Calculated properties

* Ca4PbO5 (space group I4/m): r2SCAN+rVV10 (remark: doubtful: it includes the strain energy of another functional's geometry) E_form -2.87 eV/atom